First-principles data

reaction Ru(tmm)(CO)3* → Ru(CO)3* + tmm* on Ru(0001) precovered with 10.1 H per nm², 1.59 nm² cell, tmm: trimethylenemethane by optB88-vdW//rev-vdW-DF2 (remark: the same calculation in rev-vdW-DF2 missed its lab check on clean surfaces' barriers; the search may have missed a lower arrangement of the layer; DFT didn't follow the whole path) => E_TS relative to the gas-phase reactant -2.04 eV
quartz (silicon(IV) oxide) (P3_221), substitutional beryllium on the silicon site, overall spin moment 0 μB when the defect charge is 0, 1 μB when it is -1 by HSE06 (remark: the spin is unsure; a lower electronic state was found; one vibration describes it poorly; such values missed their lab check) => S (q = 0, from the q = -1 geometry) 47, effective vibrational quantum ħΩ at charge 0 along the generalized coordinate Q between charge states 0 and -1 40 meV, S (q = -1, from the q = 0 geometry) 210, effective vibrational quantum ħΩ at charge -1 along the generalized coordinate Q between charge states 0 and -1 22 meV
T-phase (P4mm) bulk BaTiO3, at -2.2% biaxial strain in its (001) plane by r²SCAN+rVV10 (remark: not checked against measurements) => edge a of its 5-atom cell 3.878 Å, edge b of its 5-atom cell 3.878 Å, edge c of its 5-atom cell 4.203 Å
nickel monoaluminide (Pm-3m), unsupported Ø 0.61 nm nanowire with [110] axial orientation, made, longitudinal transport at 300 K, one 10-atom Al5Ni5 unit per period by PBEsol on rescaled r²SCAN geometries (remark: not checked against measurements; functionals differ widely on its moments; its moments gain little, and may vanish with more k-points) => ballistic-limit conductance (chemical potential shift Δμ = -0.2 eV) 3.64 G₀, ballistic-limit conductance (chemical potential shift Δμ = -0.1 eV) 3.69 G₀, ballistic-limit conductance (chemical potential shift Δμ = +0.1 eV) 4.73 G₀, ballistic-limit conductance (chemical potential shift Δμ = +0.2 eV) 4.09 G₀
amorphous HfO2 with 6.7 OH per nm², reaction EtSH → SEt* + H* (by S-H scission; EtSH = ethanethiol), 1.19 nm² cell by ωB97M-V//r²SCAN+rVV10 (remark: r2SCAN+rVV10 missed its lab check on barriers; one patch of a glass that a learned potential made; other bonds change too) => activation barrier from the adsorbed state 0.61 eV, TS energy relative to separated reactants -0.40 eV
the reaction CoCp(CO)2* → CoCp(CO)* + CO* on Co/Si-terminated CoSi(100) by r²SCAN+rVV10//rev-vdW-DF2 (remark: this method puts whole depositions too far uphill; the slab's lower magnetic state isn't used) => ΔE_rxn (species adsorbed separately) -1.41 eV
pair of neutral B and Pd atoms in vacuum, head-on impact, CM-frame energies, lowest electronic state obtained by scalar-relativistic MP2 (remark: not checked against measurements) => classical turning point at 3000 eV 0.245 Å
InGaZnO4 (amorphous, low density, 5.53 g/cm³), O vacancy (charge +1; the missing O was bonded to 1 In, 1 Ga and 1 Zn; nearest metals Ga at 1.9 Å, In at 2.1 Å, Zn at 2.7 Å, Zn at 2.8 Å and Zn at 3.4 Å) by HSE06 on r²SCAN geometries (remark: not checked against measurements; a learned potential made the glass; it may ionize in a larger cell; this form is never the stable one in HSE06) => standard deviation of the full EPR spectrum due to In, Ga and H hyperfine splittings 114.1 mT, second-moment width √M_2 of the full In, Ga and H ESR hyperfine envelope omitting the nucleus with the largest share of M_2 42.0 mT, spin participation number divided by the number of atoms in the cell (N ≈ 170) 0.053
elemental silicon-I, yttrium interstitial, charge +1, spin 1, about C3v symmetry, nucleus: Si with 4 Si at 2.33 to 2.50 Å and 1 Y at 2.87 Å, 2.87 Å from the atom with the most spin, mean of 3 alike by r²SCAN on HSE06 geometries (remark: the ground state is unsure) => net spin within the atom's Voronoi cell 0.115 electrons
gas-phase reaction Ag(hfac)(CNMe) → Ag(hfac) + CNMe, CNMe: methyl isocyanide, hfac: hexafluoroacetylacetonato by a collision-limit estimate on r²SCAN-D4//PBE0-D3(BJ) (remark: not checked against measurements) => log10 k_∞ (s⁻¹), upper bound, 200 °C -1.7, log10 k_∞ (s⁻¹), upper bound, 300 °C 1.6, log10 k_∞ (s⁻¹), upper bound, 400 °C 3.9
amorphous Al2O3 with 7.2 OH per nm², C atom (bonded to 2 H, C and S) of intact adsorbed EtSH, coverage 0.90 per nm² by PBEsol ΔSCF on r²SCAN+rVV10 geometries (remark: not checked against measurements; one small patch, and a learned potential made the glass; the surface is metastable, as it has a lower form) => core-level C 1s binding-energy shift (relative to C bonded to 2 H, C and S in gaseous EtSH) -0.37 eV
zirconium boride (P6/mmm), substitutional molybdenum on the zirconium site by r2SCAN => Bader charge on Mo 0.89 e, magnetic moment on the Mo atom 0.0 μB, relaxation volume -5.4 Å3, nearest Mo–B separation 2.52 Å, nearest Mo–Zr separation 3.15 Å
SnCl2I⁺ formation from gas-phase SnCl3I (e⁻ + SnCl3I → SnCl2I⁺ + Cl + 2e⁻) by ωB97M-V//ωB97X-D3(BJ) (remark: not checked against measurements) => thermochemical reaction threshold ΔE(0 K) 11.80 eV
a-In–Ga–Zn–O with cation ratio In:Ga:Zn = 1:2:1, Ga atom (bonded to 5 O; 2.45 Å from the defect) at interstitial H (charge -1; as a hydroxyl; nearest metals Zn at 2.3 Å, Ga at 2.4 Å, Zn at 2.9 Å, In at 2.9 Å and Ga at 3.0 Å) by r2SCAN (remark: such values missed their lab check; a learned potential made the glass; metals trap two of the electrons, and in HSE06 such forms are almost never as stable as charge +1; includes a lasting rearrangement of the glass) => ⁷¹Ga QCC (C_Q) -13.6 MHz, EFG tensor asymmetry 0.84
GeH3⁺ formation from gas-phase GeH3Cl (e⁻ + GeH3Cl → GeH3⁺ + Cl + 2e⁻) by ωB97M-V//ωB97X-D3(BJ) (remark: not checked against measurements) => thermochemical reaction threshold ΔE(0 K) 11.99 eV
a C dangling bond (backed by three Si) near the interface of SiO2 on the polar faces of 4H-SiC, 0.8 Å into the 4H-SiC from interface 2, the C face, (000-1), of 4H-SiC against SiO2, total charge 0, reaction: C-H + H2O → C-OH + H2 by r²SCAN+rVV10 (remark: one path at one site in one model; not checked against measurements) => back-reaction barrier, E_b,rev 3.65 eV
amorphous In-Zn oxide (In:Zn = 1:1), Zn atom (bonded to 4 O and 1 H; to 4 O without the defect; 1.82 Å from the defect) at interstitial H (charge -1; as H on metal; nearest metals Zn at 1.6 Å, Zn at 1.8 Å, In at 2.6 Å, In at 2.8 Å and Zn at 3.2 Å) by r2SCAN (remark: such values missed their lab check; a learned potential made the glass; usually not the lowest form at this charge; includes a lasting rearrangement of the glass; the sign means little, as η is near 1) => ⁶⁷Zn quadrupole coupling constant (C_Q) -13.9 MHz, EFG tensor asymmetry 0.98
zinc-blende GeSi (F-43m), Pb on Si's site, ordered model, neutral, 1e20 defects/cm³, 300 K, relaxation-time approximation by PBEsol (partly with r²SCAN force constants) + T-matrix and Boltzmann transport (remark: the same calculation in r2SCAN missed its lab check; the real, disordered material conducts heat much less well) => frequency at which the cumulative κ_L reaches 50% of its total 2.3 THz, phonon mean free path at 50% cumulative thermal conductivity 110 nm
0.5 ML O(3-fold hollow)/Mo(110)-(2×1), surface Mo atom (bonded to O and 10 Mo, and to F of the adsorbate; 1.1 Å below the adsorbate-free surface's top heavy atom; one of 3 alike) beside intact adsorbed hexafluorobutadiene, coverage = 0.89/nm2 by r²SCAN+rVV10 (remark: a bond of the surface opens) => Mo-O bond distance 2.05 Å, shortest Mo–Mo bond length 2.61 Å, maximum Mo–Mo bond length 3.19 Å, distance from surface Mo to the bonded F atom of the adsorbate 2.33 Å
NH3-aided reaction of SiF3-N(SiH3)2 (SiN cluster model) with liquid water to break the Si-N bond, 3 added explicit waters, c(etchant) = 1 mol/L, along the associative path by PBE0-D3(BJ)/SMD//B3LYP-D4 (remark: this method missed its lab check; ωB97M-V's Si-N barriers are far below those from measured etch rates) => ΔG‡(25 °C, largest rise from reactants or any earlier minimum) 50.1 kJ mol⁻¹, log10 of the reaction rate per bond in 1/s from the Eyring equation at 25 °C with 1 M etchant 4.0
elementary step Al(CH3)2Cl2* + TiCl3* → Ti(CH3)Cl3* + Al(CH3)Cl2* on the Al-terminated (110) surface of γ-TiAl by RPBE//rev-vdW-DF2 (remark: may include the slab's own magnetism; the saddle is only one stage's, and another may be higher; DFT didn't follow the whole path; the saddle is mainly another motion than the bond's breaking) => E_TS − E_IS, with the reactants adsorbed separately as the initial state 1.07 eV
Mo3B2 (P4/mbm) by r2SCAN => unit cell dimension a 6.011 Å, c-axis lattice parameter 3.144 Å; vs measured: a = 6, c = 3.1 Å (tetragonal)
one added water molecule (whole or as two hydroxyls) in amorphous In-Ga-Zn oxide (In:Ga:Zn = 3:1:2), at a site beside a void where it rests at charge 0 as two hydroxyls, with O bonded to Zn at 2.06 Å, In at 2.14 Å, and O bonded to Ga at 1.96 Å, In at 2.34 Å, Fermi level at the conduction band minimum, against water vapour by HSE06 (remark: a learned potential made the glass; not checked against measurements, and a related check on crystals missed; without dispersion; one site in one model) => E_form, charge state 0 -0.72 eV
Hhfac adsorbed on Rh(111), Hhfac: hexafluoroacetylacetone (enol) by optB88-vdW//rev-vdW-DF2 (remark: the same calculation in rev-vdW-DF2 missed its lab check on binding energies) => Gibbs free energy change on adsorption (harmonic) at 200 °C and 10 Pa -0.48 eV, Gibbs free energy change on adsorption (harmonic) at 300 °C and 10 Pa -0.17 eV, Gibbs free energy change on adsorption (harmonic) at 400 °C and 10 Pa 0.14 eV